Calculated properties

Formula  System  Functional  Remark  Interfacial Zr–Mo contact density (Zr in the film, Mo in the electrode) [per nm²]  Shortest contact distance between film Zr and electrode Mo atoms [Å]  Average contact length d$_{avg}$ from zirconium in the film to molybdenum in the electrode [Å]
shorted FeCAP made of (001)-oriented Pca21 Hf$_{0.5}$Zr$_{0.5}$O$_{2}$ and Mo(110) electrodes  8 cation planes thick, ordered alloy, bcc Mo strained to fit the film, abrupt single-domain model, polarization counted from cubic fluorite, with 1/2 O removed and 1/2 N added for each outermost cation at its top interface, polarized toward the top interface, at the interface that the polarization points away from  r2SCAN+rVV10  not checked against measurements  13.9  2.94  3.41